DFT results

crystal; functional; remark; result
isolated In adatom on a 1T-HfS2 monolayer; r²SCAN+rVV10 in VASP; "this method missed its lab check on barriers; may depend on the cell and k-mesh"; adatom migration barrier for hopping in the most favorable direction 0.107 eV
single Co atom adsorbed on clean InP(110); rev-vdW-DF2; "the same calculation in r2SCAN+rVV10 missed its lab check on barriers; a lower site was missed; the adatom is metastable, as it's lower once it enters or rearranges the surface; it may sink or react before it hops; it lies within the top layers, so is no ordinary adatom"; adatom migration barrier for hopping in the most favorable direction 0.226 eV
lone Ga ad-atom on Ni(111); RPBE; the same calculation in r2SCAN+rVV10 missed its lab check on barriers; adatom migration barrier for hopping in the most favorable direction 0.056 eV
isolated Pt adatom on Ir(111) under 1.5% biaxial compressive strain; PBEsol; not checked against measurements; adatom migration barrier for hopping in the most favorable direction 0.273 eV
lone niobium adatom on otherwise adsorbate-free β-Mo2N(001); RPBE; "the same calculation in r2SCAN+rVV10 missed its lab check on barriers; the adatom is metastable, as it's lower once it enters or rearranges the surface"; adatom migration barrier for hopping in the most favorable direction 0.590 eV
lone Nb ad-atom on Mo(211); PBEsol; the same calculation in r2SCAN+rVV10 missed its lab check on barriers; "adatom migration barrier for hopping in the most favorable direction 0.515 eV; hopping diffusion barrier E_hop along the next-easiest direction after the easiest 2.513 eV; E_a for exchange with a surface atom 1.248 eV"
lone Mg ad-atom on Rh(100); RPBE; the same calculation in r2SCAN+rVV10 missed its lab check on barriers; adatom migration barrier for hopping in the most favorable direction 0.492 eV
single S atom adsorbed on clean TiC(100); rev-vdW-DF2; the same calculation in r2SCAN+rVV10 missed its lab check on barriers; adatom migration barrier for hopping in the most favorable direction 0.701 eV
single Au atom adsorbed on clean RuO2(110); rev-vdW-DF2; the same calculation in r2SCAN+rVV10 missed its lab check on barriers; adatom migration barrier for hopping in the most favorable direction 0.278 eV
single Co atom adsorbed on clean ZrN(100); rev-vdW-DF2; "the same calculation in r2SCAN+rVV10 missed its lab check on barriers; the program warned about an electronic state"; adatom migration barrier for hopping in the most favorable direction 0.848 eV
one Mn atom adsorbed on the Cu(100) slab with an applied equibiaxial tensile strain of 3%; PBEsol; not checked against measurements; "adatom migration barrier for hopping in the most favorable direction 0.567 eV; E_a for exchange with a surface atom 0.574 eV"
lone Sb ad-atom on W(211); RPBE; the same calculation in r2SCAN+rVV10 missed its lab check on barriers; "adatom migration barrier for hopping in the most favorable direction 0.360 eV; hopping diffusion barrier E_hop along the next-easiest direction after the easiest 1.180 eV"
isolated Cu adatom on Pt(111) covered with 0.25 ML of I; RPBE; "not checked against measurements; the added element's arrangement is assumed"; adatom migration barrier for hopping in the most favorable direction 0.379 eV
isolated Al adatom on a 1T-HfSe2 monolayer; rev-vdW-DF2; the same calculation in r2SCAN+rVV10 missed its lab check on barriers; adatom migration barrier for hopping in the most favorable direction 0.156 eV
a single Zn adatom on bare β-Si3N4(0001); HSE06//r²SCAN+rVV10; "the same calculation in r2SCAN+rVV10 missed its lab check on barriers; the adatom is metastable, as it's lower once it enters or rearranges the surface; it may sink or react before it hops; it lies within the top layers, so is no ordinary adatom; assumes that the spin changes freely along the path; the surface is metastable, as it has a lower form"; adatom migration barrier for hopping in the most favorable direction 1.545 eV
lone W ad-atom on Nb(100); PBEsol; the same calculation in r2SCAN+rVV10 missed its lab check on barriers; "adatom migration barrier for hopping in the most favorable direction 1.395 eV; E_a for exchange with a surface atom 1.836 eV"
single Ta atom adsorbed on bare Ge(100) in the p(2×2) asymmetric-dimer reconstruction; rev-vdW-DF2; "the same calculation in r2SCAN+rVV10 missed its lab check on barriers; it lies within the top layers, so is no ordinary adatom"; adatom migration barrier for hopping in the most favorable direction 2.381 eV
a single Zn adatom on α-quartz SiO2(0001) with 9.7 geminal silanols per nm²; rev-vdW-DF2; "the same calculation in r2SCAN+rVV10 missed its lab check on barriers; the adatom is only metastable, as it can react with the surface"; adatom migration barrier for hopping in the most favorable direction 0.034 eV
a single Zn adatom on Ru(10-10); r²SCAN+rVV10; "this method missed its lab check on barriers; the slab's magnetism may be an artefact"; adatom migration barrier for hopping in the most favorable direction 0.312 eV
lone Y ad-atom on Ag(111); r²SCAN+rVV10; this method missed its lab check on barriers; adatom migration barrier for hopping in the most favorable direction 0.020 eV